Simulation summary

According to LAK on r²SCAN geometries, a Ga atom (bonded to 4 O; 3.86 Å from the defect) at interstitial H (charge +1; as a hydroxyl; nearest metals In at 2.8 Å, In at 2.8 Å, Ga at 2.8 Å, In at 2.9 Å and Ga at 2.9 Å) in low-density a-InGaZnO4 model with ρ = 4.75 g·cm⁻³ (remark: such values missed their lab check; a learned potential made the glass; the sign means little, as η is near 1) has a C_Q (e²qQ/h) of ⁷¹Ga of 16.6 MHz.